r²SCAN+D3(BJ) run on tolbachite (CuCl2) (space group C2/m), sheet, 1 layer finished: net magnetization = 0.3 Bohr magnetons per atom
r²SCAN run on ilmenite nickel titanium oxide (space group R-3), (0001)-oriented surface, 13.6 Å thick (remark: not the ground state) finished: net magnetization = 0.4 Bohr magnetons per atom
PW91 run on orthorhombic TiVO4 (titanium vanadium oxide) (space group Cmmm), (010)-oriented surface, 13.2 Å thick finished: net magnetization = 0.2 Bohr magnetons per atom
GGA-PBE run on monoclinic IrCo2Ni intermetallic (space group P21/m), (100)-oriented surface, 15.4 Å thick finished: net magnetization = 1.2 Bohr magnetons per atom
GGA-PBE run on L12 Fe3Pt finished: net magnetization = 2.1 Bohr magnetons per atom [lab value: saturation moment per atom 2.24 μB (Cu3Au type, 0 K, ordered state)]
GGA-PBE run on FeCo2Ni2 (space group I4/mmm), (110) surface, 5.3 Å film finished: net magnetization = 1.5 Bohr magnetons per atom
GGA-PBEsol run on cubic Ti8Mn4BeOs3 intermetallic (space group Pm-3m) finished: net magnetization = 0.1 Bohr magnetons per atom
r²SCAN run on Cu2Sb-type manganese aluminum germanide, (100)-oriented surface, 3.8 Å thick finished: net magnetization = 1.3 Bohr magnetons per atom
GGA-PBE run on monoclinic CoCu intermetallic (space group C2/m), (100)-oriented surface, 4.1 Å thick finished: net magnetization = 0.9 Bohr magnetons per atom
GGA-PBE run on fcc cobalt, (110)-oriented surface, 4.9 Å thick finished: net magnetization = 1.7 Bohr magnetons per atom
PW91 run on orthorhombic MnFePdNi5 intermetallic (space group Amm2) finished: net magnetization = 1.2 Bohr magnetons per atom
PBE+U run on trigonal FeAlGaF9 (iron aluminum gallium fluoride) (space group P3m1) finished: net magnetization = 0.4 Bohr magnetons per atom
GGA-PBEsol run on orthorhombic iron monoboride (space group Cmcm), (001)-oriented surface, 5.9 Å thick finished: net magnetization = 0.7 Bohr magnetons per atom
LDA run on orthorhombic FeNiB (iron nickel boride) (space group Ima2), (010)-oriented surface, 7.5 Å thick finished: net magnetization = 0.8 Bohr magnetons per atom
GGA-PBE run on NiPt intermetallic, slab cut parallel to the (110) plane, parent-cubic {100} orientation, with a thickness of about 8 Å finished: net magnetization = 0.5 Bohr magnetons per atom
GGA-PBEsol run on CoCu2 (space group P-3m1), (0001) surface, 19.0 Å film finished: net magnetization = 0.5 Bohr magnetons per atom
GGA-PBEsol run on orthorhombic CoNiCu intermetallic (space group Imm2), (100)-oriented surface, 6.2 Å thick finished: net magnetization = 0.8 Bohr magnetons per atom
GGA-PBE run on iron, slab cut parallel to the (0001) plane, ~10 Å thick, outermost Fe replaced by Co (remark: doubtful) finished: net magnetization = 0.7 Bohr magnetons per atom
r²SCAN run on monoclinic MnRhP4 (manganese rhodium phosphide) (space group P2/m), (110)-oriented surface, 9.7 Å thick finished: net magnetization = 0.3 Bohr magnetons per atom
GGA-PBEsol run on BeFeCo2 (space group Fm-3m) finished: net magnetization = 1.1 Bohr magnetons per atom
PW91 run on orthorhombic MnZnPd2 intermetallic (space group Pmmm), (110)-oriented surface, 9.0 Å thick finished: net magnetization = 1.1 Bohr magnetons per atom
GGA-PBE run on tetragonal La2RuMnSi2 (lanthanum ruthenium manganese silicide) (space group P-4m2) finished: net magnetization = 0.4 Bohr magnetons per atom
r²SCAN run on orthorhombic MgFeF4 (magnesium iron fluoride) (space group Cmmm), (100)-oriented surface, 6.7 Å thick finished: net magnetization = 0.7 Bohr magnetons per atom
rev-vdW-DF2 run on CrB (space group Cmcm), (001) surface, 8.7 Å film finished: net magnetization = 0.2 Bohr magnetons per atom